Crystal; Symmetry; System; Method; Volume [Å³/atom]
ordered Ta0.5Nb0.5N; P-6m2, hexagonal; (11-20)-plane biaxial strain: +1%; PET-MAD-S 1.6 (machine-learned potential); 11
InAlO3; P63/mmc; -1% uniaxial strain along [0001]; PET-OMat-S (machine-learned potential); 11